First-principles data

compound & symmetry & case & functional & remark & result \\
\hline
(11-20)-oriented AlN surface & - & 9.4 Å film & PBE+D3 & doubtful: it includes the strain energy of another functional's geometry & surface formation energy 2.73 J/m^2 \\
(010)-oriented SnMg2S3 surface & Immm, #71 & 8.2 Å film & r2SCAN & - & ionisation energy 4.49 eV \\
(11-20)-oriented SnZnCTe surface & R3m, #160 & 7.6 Å film & PBEsol & - & mean nearest-neighbour (NN) spacing 2.171 Å; film thickness measured between the outermost atomic centers 6.934 Å; shortest nearest-neighbor distance 1.946 Å \\
Nb5VN6 & P-6 & - & PBEsol & - & density of states within about 0.4 eV of the Fermi energy 0.234 states/eV per atom \\
PbSnI6 & R3 & sheet, 1 layer & HSE06@PBE & - & calculated energy band gap 1.52 eV \\
Al3Tl3Se5Te & Cm, #8 & - & PBE+D3(BJ) & - & ΔHf -0.40 eV/atom \\
ordered Mg0.5Cd0.5Te & R3m, #160 & - & HSE06@PBE & - & calculated smallest direct gap 1.923 eV \\
Al2NiCo & P4/mmm, #123 & Ru_Co, 1 in 8 & PBE & - & density of states within about 0.4 eV of the Fermi energy 0.516 states/eV per atom \\
(100)-oriented TaTiS2 surface & Imm2, #44 & 8.2 Å film & PBE & - & workfunction 3.81 eV \\
HfSeTe & P3m1, #156 & - & LDA & - & volume 25.3 Å³ per atom \\
MgZn2O3 & C2 & (100) surface, 9.7 Å film & PBEsol & - & electron affinity χ 3.90 eV \\
pyrite-type SiAs2 & Pa-3 & neutral Si vacancy, 24-atom cell & PBE & - & average nearest-neighbor outward relaxation at the defect site -0.114 Å; maximum host-atom displacement 0.124 Å \\
MgTa2O6 & P42/mnm & neutral O vacancy (site 1 of 2), 36-atom cell & PBEsol & - & average nearest-neighbor outward relaxation at the defect site -0.040 Å; maximum host-atom displacement 0.195 Å \\
(001)-oriented α-PbF2 surface & Pnma, #62 & 11.5 Å film & r2SCAN & - & surface formation energy 0.26 J/m^2 \\
InSb3Se4TeS & - & sheet & SCAN & doubtful & ionisation energy 5.34 eV \\
ordered AuBr0.75Cl0.25 & Imm2, #44 & - & PBE+D3(BJ) & - & calculated density 8.137 g/cc; mean nearest-neighbour (NN) spacing 2.390 Å; unit cell dimension a 6.926 Å; cell parameter along the b axis 7.021 Å; unit-cell parameter c 8.923 Å; average distance between Cl and its 2 nearest neighbours 2.320 Å \\
Al2CuCo & Pmn2_1, #31 & - & EAM (force field) & doubtful: it relaxed to a cell whose proportions differ from the given one's by over 8% & volume 14.0 Å³ per atom \\
MnCrAs2 & - & film, in (010) orientation,, about 12 Å thick (on the ordered crystal's own axes), with Mo for the outermost Cr & r2SCAN & - & total magnetic moment per atom 0.94 Bohr magnetons per atom \\
(0001)-oriented Y2O3 surface & R-3c, #167 & 7.5 Å film & PBEsol & - & ionisation energy 4.27 eV \\
GeSi2N4 & Pm, #6 & - & vdW-DF-C09 & doubtful: it includes the strain energy of another functional's geometry & ΔHf -0.97 eV/atom \\
(100)-oriented InSc2YN4 surface & I-4m2, #119 & 11.6 Å film & HSE06 & - & electron affinity χ 2.28 eV \\
Ti2PbBaO6 & Pmm2, #25 & N_O (site 4 of 4), 8.33% N & PBEsol & - & unit cell dimension a 3.881 Å; cell parameter along the b axis 7.829 Å; unit-cell parameter c 4.274 Å; average bond length at the dopant site (2 nearest neighbors) 2.012 Å; change in average atomic volume 2.768 % \\
HfNb2O6 & P4_2/mnm, #136 & - & r2SCAN & - & unit cell dimension a 4.904 Å; unit-cell parameter c 9.028 Å \\
ordered Si2.5Ge0.5C2 & Cm, #8 & neutral Ge_i, 30-atom cell, from the pure elements & rev-vdW-DF2 & doubtful: it includes the strain energy of another functional's geometry & formation energy 7.02 eV \\
akimotoite (MgSiO3) & R-3 & (0001) surface, 4.6 Å film & RPBE+D3 & - & electron affinity χ 1.23 eV \\
PbSrBa2O & P4/mmm, #123 & Zr_Sr, under +3.6% of biaxial strain in the (001) plane, 25% Zr & WC & doubtful: the moment doesn't fit the electron count, so bands are partly filled on this k-mesh & calculated ε(lowest unoccupied) − ε(highest occupied) 0.000 eV \\
Nb4TaZrN6 & Cm, #8 & - & SCAN & - & density of states within about 0.4 eV of the Fermi energy 0.308 states/eV per atom \\
PbSi2C3 & Imm2 & (100) surface, 6.5 Å film & HSE06 & - & ionisation energy 5.53 eV \\
ordered Mg0.25Cd0.75O & Pm, #6 & - & WC & - & ΔHf -1.45 eV/atom \\
ZrO2 & - & film, in (001) orientation,, about 14 Å thick & vdW-DF-cx & - & calculated smallest direct gap 3.088 eV \\
(010)-oriented GeSi3C3Sn surface & Cm, #8 & 10.3 Å film & PBEsol & - & workfunction 4.95 eV \\
(110)-oriented AlNi2Ti surface & Fm-3m, #225 & 8.3 Å film & EAM (force field) & - & surface formation energy 1.38 J/m^2 \\